Computed values

formula  system  method  remark  reaction energy ΔE_r with non-interacting reactants and non-interacting products [eV]
near-interface Si dangling bond (back bonds: 2 Si, 1 O) in a HfO2/SiO2/Si(001) stack  0.6 Å into the Si from interface 1, the upper (001) face of Si against SiO2, total charge 0, reaction: Si• + HF → Si-F + H  HISS  one path at one site in one model; not checked against measurements  -0.14
SiO2 on (001) silicon (model 4)  Si dangling bond (backed by three Si, a centre of the Pb family) near the interface, 1.3 Å into the Si from interface 1, total charge 0, reaction: Si• + H2 → Si-H + H  r2SCAN  one path at one site in one model; the same calculation in HSE06 missed its lab check  1.23